First-principles data

the (010) 180° DW in polar Pca21-phase HfO₂ (Pbca-type wall configuration (polar layers in register, tetragonal pattern reversed) at a biaxial strain of -1% across the polar axis) was studied in r2SCAN+rVV10, where its mean bond length of Hf (inside a domain) equals 2.134 Å, its mean bond length of Hf (at the wall) equals 2.132 Å and its mean bond length of Hf (at the moving wall's transition state) equals 2.122 Å.

Within r2SCAN+rVV10, the (100) 180° DW in polar Pca21-phase Hf₀.₅Zr₀.₅O₂ (with the tetragonal pattern reversed and the polar layers in register, cations ordered in planes that alternate along c, at -2% biaxial strain across the polar axis) is found to have a mean bond length of Hf (inside a domain) of 2.126 Å, a mean bond length of Zr (inside a domain) of 2.142 Å, a mean bond length of Hf (at the wall) of 2.136 Å, a mean bond length of Zr (at the wall) of 2.153 Å, a mean bond length of Hf (at the moving wall's transition state) of 2.116 Å and a mean bond length of Zr (at the moving wall's transition state) of 2.154 Å.